Computed values

monoclinic Sn7Si5 in Cm, #8; HSE06; energy of mixing from Si and Sn in the Cmcm structure: 127.5 meV/atom